MgZnSe2 (space group R3m) by GLLB-SC → CBM effective mass 0.17 m_0
rhombohedral ClLi4P (space group R-3m) by revPBE+D3(BJ) → CBM effective mass 0.37 m_0